First-principles data

Task: estimate the band alignment (HSE06, as a correction to r2SCAN+rVV10) result for the Mg₇O₇HF(0001) surface (space group P3̄m1, No. 164) (against: CdTe).
Answer: HSE06 conduction band offset relative to CdTe for the most stable surface 1.83 eV, Ev(CdTe) − Ev (HSE06, lowest-energy facet) 3.05 eV and HSE06 min(CBO, VBO) vs. CdTe 1.83 eV